tellurium(IV) oxide (0 1 0) (Fdd2), film 13.2 angstroms in thickness by DFT (r2SCAN) → EA 2.58 eV
InSc2Y3N6 (C2/m) by hybrid DFT (HSE06) (remark: doubtful) → conduction-band effective mass 0.34 mₑ